1. Al4Se3SCl4 (P3m1): rSCAN (remark: doubtful: it includes the strain energy of another functional's geometry) enthalpy of mixing ΔH_mix from the P3m1 end members AlSCl and AlSeCl 1.928 meV per atom
2. K2RuO2F (P-3m1): HSE ΔH_f -1.61 eV/atom
3. KTlSeS (Ima2), +2.25% uniaxial strain along [010], other dimensions held: r²SCAN avg. NN distance r_NN 2.819 Å, smallest first-neighbour distance of thallium 2.586 Å, longest Tl–X distance (X = first-shell neighbor) 2.690 Å
4. La2PdZnAs2O2 (P-4m2), +0.8% isotropic strain within the (110) plane: r²SCAN strain perpendicular to the (110) plane -0.642 %
5. WCdInF6 (P312): GGA-PBEsol (remark: doubtful: the cells may be in different spin or electronic states, so their differences needn't come from the stated change) ΔH_f -1.91 eV/atom
6. L10 NiFe, +1.5% isotropic strain within the (110) plane: HSE (remark: doubtful: it relaxed to a cell whose proportions differ from the given one's by over 8%) calculated electronic band gap 0.00 eV
7. BaAgF6 (R-3m): GGA-PBEsol calculated electronic band gap 0.00 eV
8. ZnSnSe3 (R-3): LDA (remark: doubtful: the gap is so narrow that the bands may be inverted) hole effective mass (harmonic mean over directions) 0.356 m_e
9. CaCu2SiP (I4mm): BEEF-vdW volume 16.2 Å³/atom
10. LaPtO4 (P-1), on the lattice of LaNiO4: HSE (remark: doubtful: the run may have ended in a false, metastable or unconverged electronic or spin state) min. optical phonon freq. at Γ (imag. as negative) 84.91 cm-1
11. ScYPt2 (P4/mmm): OFR2 ΔH_f -1.22 eV/atom
12. Mg2ZnN2 (I4/mmm), ε_[100] = +1%, uniaxial: vdW-DF-C09 volume 12.1 Å³/atom